First-principles data

gas-phase ion-pair formation e⁻ + AlMe2(CH2tBu) → AlMe2⁻ + CH2tBu⁺ (rearranged) + e⁻ by PBE0-D3(BJ)//ωB97X-D3(BJ) (remark: not checked against measurements) → E_th (thermochemical, 0 K) 8.85 eV